According to r2SCAN+rVV10 with HSE06 band edges, vanadium replacing Sb in monoclinic BiSbTe₃ in P2/m (atomically ordered alloy) (remark: this method missed its lab check) has a most positive thermodynamically stable charge state of 0.00 e and a minimum stable charge state of -1 e.
At the DD-RSH-CAM level, Cu replacing Al in Y₃Al₅O₁₂ garnet (Wyckoff 16a site, 6-fold coordinated by O, mean neighbour distance 1.92 Å) (remark: the carriers may be the host's own; a charge may not be stable; this method missed its lab check) shows a most positive thermodynamically stable charge state of 2 e.
At the DD-RSH-CAM level, Mg replacing Sb in orthorhombic Sb₂Se₃ in Pnma (substitutional on Wyckoff letter c (multiplicity 4), selenium coordination number 6, mean neighbour distance 2.95 Å) (remark: this method missed its lab check) shows a most positive thermodynamically stable charge state of 1 e and a minimum stable charge state of -1 e.
According to HSE06, Pb replacing Ga in luzonite Ga₀.₇₅Al₀.₂₅As in P4̄3m (atomically ordered alloy) (remark: this method missed its lab check) has a most positive thermodynamically stable charge state of 1 e.
At the DD-RSH-CAM level, Nb replacing Si in orthorhombic Si₂CN₄ in Aea2 (remark: a further charge may be stable; this method missed its lab check) shows a most positive thermodynamically stable charge state of 1 e.
According to r2SCAN+rVV10 with HSE06 band edges, Cr replacing Mg in tetragonal ordered Mg₀.₅Zn₀.₅Se in P4̄m2 (atomically ordered alloy) (remark: a charge may not be stable; this method missed its lab check) has a most positive thermodynamically stable charge state of 2 e.
According to r2SCAN with HSE06 band edges, an Au interstitial defect in cubic ordered ZnSe₀.₂₅S₀.₇₅ in P4̄3m (atomically ordered alloy) (remark: a lower state may be missing; a further charge may be stable) has a most positive thermodynamically stable charge state of 1 e and a minimum stable charge state of -1 e.
At the DD-RSH-CAM level, Rh on In's site in wurtzite InN in P63mc (remark: this method missed its lab check) shows a most positive thermodynamically stable charge state of 2 e and a minimum stable charge state of 0.00 e.